DFT results

We ran r2SCAN+rVV10 on HNEt2 adsorbed on Si(111), with one H on each top Si atom (0.87 intact molecules per nm²) and found that its shortest adsorbate-surface H···H contact (non-bonded) is 2.16 Å.